- (101̄0)-oriented MgScPtSi surface (space group P6₃mc, hexagonal), 11.2 Å thick film: PBEsol E_vac − E_F 3.35 eV
- (0 1 0)-oriented B27 titanium monosilicide surface, 3.6 Å thick film: PBEsol E_vac − E_F 4.33 eV
- (0 1 0)-oriented CaSn surface (space group Cmcm, orthorhombic), 17.2 Å thick film: PBEsol E_vac − E_F 2.60 eV
- tin antimonide, (100) thin film, thickness ~9 Å, Pb replacing the outermost Sn atoms: LDA E_vac − E_F 4.30 eV